{"formula": "bare TiN(100)", "case": "reaction [C6H5N]H* + Si2Cl6 → [C6H5N]Si(SiCl3)Cl2* + HCl at a full inhibitor layer of aniline (bound by aniline → C6H6N* + ½ H2; 4.5 per nm²), less one molecule per cell,, 1.78 nm² cell, gas at 10 Pa", "xc": "transition-state theory on rev-vdW-DF2//r²SCAN+rVV10", "remark": "not checked against measurements; from a constrained structure, not a true saddle; with estimated vibrations", "log10 of the net rate per site in s⁻¹, ignoring competing reactions (250 °C)": -12.1, "log10 of the net rate per site in s⁻¹, ignoring competing reactions (400 °C)": -9.7, "log10 of the net rate per site in s⁻¹, ignoring competing reactions (550 °C)": -8.1}
{"formula": "clean (111) facet of Cu", "case": "reaction [C8H17O3P]H* + HfCp(NMe2)3 → [C8H17O3P]Hf(C5H5)(NMe2)2* + HNMe2 (HfCp(NMe2)3 = (cyclopentadienyl)tris(dimethylamido)hafnium) at a full inhibitor layer of octylphosphonic acid (bound by OctPO3H2 → PC8H18O3* + ½ H2; 5.4 per nm²), 1.48 nm² cell, gas at 10 Pa", "xc": "transition-state theory on rev-vdW-DF2//r²SCAN+rVV10", "remark": "not checked against measurements; from a constrained structure, not a true saddle; the final products' energy is unknown; with estimated vibrations", "log10 of the net rate per site in s⁻¹, ignoring competing reactions (150 °C)": -130.2, "log10 of the net rate per site in s⁻¹, ignoring competing reactions (250 °C)": -105.8, "log10 of the net rate per site in s⁻¹, ignoring competing reactions (350 °C)": -89.2}
{"formula": "clean (110) facet of W", "case": "reaction Si(OH)(OtBu)3 → Si(OH)(OtBu)2* + OtBu* (Si(OH)(OtBu)3 = tris(tert-butoxy)(hydroxy)silane) at a full inhibitor layer of (dimethylamino)trimethylsilane (bound by SiMe3(NMe2) → SiC5H14N* + ½ H2; 2.0 per nm²), 1.48 nm² cell, gas at 10 Pa", "xc": "transition-state theory on optB88-vdW//r²SCAN+rVV10", "remark": "not checked against measurements; from a constrained structure, not a true saddle; the final products' energy is unknown; the inhibitors move aside, over an unknown barrier; with estimated vibrations", "log10 of the net rate per site in s⁻¹, ignoring competing reactions (150 °C)": -75.4, "log10 of the net rate per site in s⁻¹, ignoring competing reactions (250 °C)": -61.9, "log10 of the net rate per site in s⁻¹, ignoring competing reactions (350 °C)": -52.6}
{"formula": "amorphous HfO2 film surface with an areal OH density of 6.7/nm²", "case": "reaction O-H* + HfCl4 → O-HfCl3* + HCl at a full inhibitor layer of isopropanol (bound by iPrOH + OH* → C3H7O* + H2O; 5.0 per nm²), 1.19 nm² cell, gas at 10 Pa", "xc": "transition-state theory on HSE06-D3(BJ)//r²SCAN+rVV10", "remark": "not checked against measurements; from a constrained structure, not a true saddle; includes a rearrangement of the surface; one patch of a glass that a learned potential made; other bonds change too; with estimated vibrations", "log10 of the net rate per site in s⁻¹, ignoring competing reactions (150 °C)": -22.5, "log10 of the net rate per site in s⁻¹, ignoring competing reactions (250 °C)": -18.5, "log10 of the net rate per site in s⁻¹, ignoring competing reactions (350 °C)": -15.7}